Calculated properties

r2SCAN+rVV10 with HSE06 band edges gives a film of cubic CoSi(110) on tetragonal AgInS$_{2}$(101) (remark: this method failed a lab check: a barrier's change between two metals on one substrate) an n-type Schottky barrier of 0.203 eV and a p-type Schottky barrier of 1.25 eV.

r2SCAN+rVV10 with HSE06 band edges gives a film of orthorhombic PtGe(001) on orthorhombic ScAlN$_{2}$(100) [wurtzite (11-20)] (remark: this method failed a lab check: a barrier's change between two metals on one substrate) an n-type Schottky barrier of 1.97 eV and a p-type Schottky barrier of 2.24 eV.

r2SCAN+rVV10 with HSE06 band edges predicts that a film of hexagonal C(0001) on cubic MgSe(100) (remark: this method failed a lab check: a barrier's change between two metals on one substrate) has an n-type Schottky barrier of 1.40 eV and a p-type Schottky barrier of 1.14 eV.

r2SCAN+rVV10 with HSE06 band edges gives a film of D03 LaMg$_{3}$(111) on X$_{1}$-La$_{2}$SiO$_{5}$(010) (remark: this method failed a lab check: a barrier's change between two metals on one substrate) an n-type Schottky barrier of 1.38 eV and a p-type Schottky barrier of 4.86 eV.

r2SCAN+rVV10 with HSE06 band edges predicts that Pm-3m SmRh(100) on I4mm BaSrTi2O6(110) [perovskite (100)] (remark: this method failed a lab check: a barrier's change between two metals on one substrate; 4f levels left out) has an n-type Schottky barrier of 0.0958 eV and a p-type Schottky barrier of 3.21 eV.

r2SCAN with HSE06 band edges predicts that the Zr/GaSb(110) interface (remark: this method failed a lab check: a barrier's change between two contacts on one III–V crystal; this method failed a lab check: a barrier's change between two nitrides or other such compounds on Si or Ge) has an n-type Schottky barrier of 0.400 eV and a p-type Schottky barrier of 0.138 eV.

r2SCAN+rVV10 with HSE06 band edges predicts that P41212 Ti5Si4(101) on I4/mmm Ba2HfS4(001), fit 2 (remark: this method failed a lab check: a barrier's change between two metals on one substrate) has an n-type Schottky barrier of -1.07 eV and a p-type Schottky barrier of 2.70 eV.

r2SCAN+rVV10 with HSE06 band edges predicts that the Ta(110)/ML WSi$_{2}$N$_{4}$ contact (remark: this method failed a lab check: a barrier's change between two contacts, against spectra) has an n-type Schottky barrier of 1.26 eV and a p-type Schottky barrier of 1.44 eV.

r2SCAN+rVV10 with HSE06 band edges predicts that Pmmn Cu3Al(100) on P-4m2 HgCdTe2(100) [zincblende (110)] (remark: this method failed a lab check: a barrier's change between two metals on one substrate) has an n-type Schottky barrier of -0.414 eV and a p-type Schottky barrier of 0.847 eV.

r2SCAN+rVV10 with HSE06 band edges predicts that a film of C49 ZrSi$_{2}$(010) on tetragonal Ga$_{2}$AsP(001) [zincblende (100)] (remark: this method failed a lab check: a barrier's change between two metals on one substrate) has an n-type Schottky barrier of 1.02 eV and a p-type Schottky barrier of 0.738 eV.

r2SCAN+rVV10 with HSE06 band edges predicts that a film of hexagonal La(0001) on orthorhombic CaSO$_{4}$(001) (remark: this method failed a lab check: a barrier's change between two metals on one substrate) has an n-type Schottky barrier of 2.05 eV and a p-type Schottky barrier of 6.17 eV.

r2SCAN with hybrid band edges predicts that amorphous Ti0.7Sr0.3O1.7 on 4H-SiC (remark: a learned potential made the glass; this method failed a lab check: barrier for electrons) has a conduction-band offset ΔE$_{c}$ (Ti$_{0.7}$Sr$_{0.3}$O$_{1.7}$ minus 4H-SiC) of -0.272 eV.

r2SCAN+rVV10 with HSE06 band edges predicts that a film of WC-type ZrTe(10-11) on rhombohedral GeTe(11-20) (remark: this method failed a lab check: a barrier's change between two metals on one substrate) has an n-type Schottky barrier of 0.456 eV.

r2SCAN+rVV10 with HSE06 band edges gives a film of orthorhombic ZrSi(001) on tetragonal BaCu$_{2}$O$_{2}$(100), coincidence cell 2 (remark: this method failed a lab check: a barrier's change between two metals on one substrate) an n-type Schottky barrier of 0.667 eV and a p-type Schottky barrier of 1.92 eV.

r2SCAN+rVV10 with HSE06 band edges gives a film of fcc Al(100) on tetragonal AgAlSe$_{2}$(110) (remark: this method failed a lab check: a barrier's change between two metals on one substrate) an n-type Schottky barrier of 0.728 eV and a p-type Schottky barrier of 1.58 eV.

r2SCAN+rVV10 with HSE06 band edges predicts that β-NaFeO2-structured LiGaO$_{2}$(010) with an Au(001) overlayer has an n-type Schottky barrier of 2.24 eV.

r2SCAN with hybrid band edges gives a Hf$_{0.9}$Sr$_{0.1}$O$_{1.9}$ gate dielectric on 4H-SiC (remark: a learned potential made the glass; this method failed a lab check: barrier for electrons) a conduction-band offset ΔE$_{c}$ (Hf$_{0.9}$Sr$_{0.1}$O$_{1.9}$ minus 4H-SiC) of 0.834 eV.

r2SCAN+rVV10 with HSE06 band edges gives the PdTe$_{2}$/ML MoTe$_{2}$ contact (remark: this method failed a lab check: a barrier's change between two contacts, against spectra) an n-type Schottky barrier of 0.833 eV and a p-type Schottky barrier of 0.542 eV.

r2SCAN+rVV10 with HSE06 band edges predicts that a film of tetragonal TiAl(101) on SnSe(100) (Pnma) (remark: this method failed a lab check: a barrier's change between two metals on one substrate) has an n-type Schottky barrier of 0.500 eV and a p-type Schottky barrier of 0.483 eV.

r2SCAN+rVV10 with HSE06 band edges gives Pd(111) on Sc2O3(110) (bixbyite structure) an n-type Schottky barrier of 2.95 eV.

r2SCAN+rVV10 with HSE06 band edges gives a film of delafossite PtCoO$_{2}$(0001) on rhombohedral LaAlO$_{3}$(0001) (remark: this method failed a lab check: a barrier's change between two metals on one substrate) an n-type Schottky barrier of 2.71 eV and a p-type Schottky barrier of 2.53 eV.

r2SCAN+rVV10 with HSE06 band edges predicts that a film of cubic ErSb(100) on cubic RbH(100), coincidence cell 2 (remark: this method failed a lab check: a barrier's change between two metals on one substrate; 4f levels left out) has an n-type Schottky barrier of 0.682 eV and a p-type Schottky barrier of 3.22 eV.

r2SCAN+rVV10 with HSE06 band edges gives a film of monoclinic MoO$_{2}$(100) on orthorhombic Si$_{2}$N$_{2}$O(010), coincidence cell 3 (remark: this method failed a lab check: a barrier's change between two metals on one substrate) an n-type Schottky barrier of 4.68 eV and a p-type Schottky barrier of 1.97 eV.

r2SCAN+rVV10 with HSE06 band edges gives monolayer arsenene on Pd(111) (remark: the sheet didn't stay whole; this method failed a lab check: a barrier's change between two contacts, against spectra) an n-type Schottky barrier of 1.00 eV and a p-type Schottky barrier of 1.10 eV.

r2SCAN+rVV10 with HSE06 band edges predicts that CuZn(110) on SnO2-ended BaSnO3(001) (cubic perovskite structure) has an n-type Schottky barrier of 0.00409 eV.

r2SCAN with HSE06 band edges predicts that the Rh$_{2}$Ge/Ge(111) interface has an n-type Schottky barrier of 0.654 eV and a p-type Schottky barrier of -0.00133 eV.

r2SCAN+rVV10 with HSE06 band edges predicts that a film of hexagonal Pr(0001) on trigonal CaIr$_{2}$P$_{2}$(0001) (remark: this method failed a lab check: a barrier's change between two metals on one substrate; 4f levels left out) has an n-type Schottky barrier of 0.394 eV and a p-type Schottky barrier of 0.277 eV.

r2SCAN+rVV10 with HSE06 band edges gives Fm-3m Cu(110) on C2/m AlNbO4(001) (remark: this method failed a lab check: a barrier's change between two metals on one substrate) an n-type Schottky barrier of 0.368 eV and a p-type Schottky barrier of 4.75 eV.

r2SCAN+rVV10 with HSE06 band edges gives a film of tetragonal Mo$_{3}$B$_{2}$(100) on cubic Si(100) (remark: this method failed a lab check: a barrier's change between two metals on one substrate) an n-type Schottky barrier of 0.609 eV and a p-type Schottky barrier of 0.506 eV.

r2SCAN+rVV10 with HSE06 band edges predicts that a film of orthorhombic BaPd(010) on CaFe2O4-type SrY$_{2}$O$_{4}$(001) (remark: this method failed a lab check: a barrier's change between two metals on one substrate) has an n-type Schottky barrier of 0.953 eV and a p-type Schottky barrier of 4.35 eV.

r2SCAN+rVV10 with HSE06 band edges predicts that a film of cubic TaC(100) on tetragonal AgYTe$_{2}$(001) (remark: this method failed a lab check: a barrier's change between two metals on one substrate) has an n-type Schottky barrier of 0.487 eV and a p-type Schottky barrier of 0.950 eV.

r2SCAN+rVV10 with HSE06 band edges predicts that a film of rock-salt LaBi(100) on cubic AlAs(110) (remark: this method failed a lab check: a barrier's change between two metals on one substrate) has an n-type Schottky barrier of 0.644 eV and a p-type Schottky barrier of 1.34 eV.